GLLB-SC run on Al4P3As [Amm2], -1% biaxial strain in the (001) plane finished: hole effective mass (harmonic mean over directions) = 0.355 m_0
GGA-PBE run on La3AgSiS7 [P63], -1.5% biaxial strain in the (0001) plane (remark: doubtful) finished: hole effective mass (harmonic mean over directions) = 1.111 m_0
r²SCAN run on trigonal Al2GaB3N6 [No. 156], +1.5% shear, axes [11-20] and [1-100] finished: average nearest-neighbor distance ⟨dNN⟩ = 1.654 Å, min. Al–1NN distance = 1.799 Å, longest Al–neighbour distance in the first coordination sphere = 1.879 Å
GGA-PBE run on orthorhombic Sn2In2Ag2Au3 [No. 44] finished: longest Au–neighbour distance in the first coordination sphere = 2.902 Å
DFT-LDA run on rhombohedral Ti2Si3C3Sn2 [No. 160] finished: D(E) averaged from about 0.2 eV below to about 0.2 eV above EF = 0.473 states/eV per atom
MACE-MPA-0 (machine-learned potential) run on tetragonal TaFePb2O6 [No. 123] (remark: not the ground state) finished: lowest optical-branch frequency at the BZ center (negative for an imaginary mode) = -110.0 cm⁻¹
MACE-MPA-0 (machine-learned potential) run on trigonal Zn2MgO3 [No. 156], ordered P3m1 structure with 17% unlike-atom pairs finished: formation energy = -1.97 eV/atom
WC run on monoclinic Ni4SiGe3 [No. 6], +3.6% shear, axes [001] and [100] finished: computed band gap = 0.00 eV